Calculated properties

Q: What does r2SCAN give for Sr2NiIr2 [#71]?
A: The C_abs/V of a small sphere in water (400–700 nm) is 15 μm²/μm³ and the C_abs/V of a small sphere in water (700–1350 nm) is 5.6 μm²/μm³.

Task: estimate the r2SCAN result for La2Ir5Ge3 [#72].
Answer: C_abs/V of a small sphere in water (400–700 nm) 15 μm²/μm³ and C_abs/V of a small sphere in water (700–1350 nm) 5.3 μm²/μm³

Q: What does r2SCAN give for Sc2PdZn16 [#160]?
A: The C_abs/V of a small sphere in water (400–700 nm) is 12 μm²/μm³ and the C_abs/V of a small sphere in water (700–1350 nm) is 5.1 μm²/μm³.

Task: estimate the r2SCAN result for TiRhIrCu [#47].
Answer: C_abs/V of a small sphere in water (400–700 nm) 6.6 μm²/μm³ and C_abs/V of a small sphere in water (700–1350 nm) 3.0 μm²/μm³